DFT results

| compound | symmetry | system | functional | work function [eV] |
|---|---|---|---|---|
| Ru₄Rh(0001) | P3̄m1, trigonal | slab thickness = 21.3 Å | PBEsol | 5.21 |